compound & symmetry & functional & K0 [GPa] \\
\hline
CsZnP & P4/nmm, #129 & r2SCAN & 20 \\
Ba2CuWO6 & I4/mmm, #139 & r2SCAN & 129 \\